With PBEsol on rescaled r2SCAN geometries, we obtain for N trapped at a vacancy of Nb in NbC in Fm-3m (remark: not checked against measurements) a log10 of the vacancies per host atom needed to trap half of the N (100 °C) of -56.5, a log10 of the vacancies per host atom needed to trap half of the N (400 °C) of -31.4 and a log10 of the vacancies per host atom needed to trap half of the N (800 °C) of -19.8.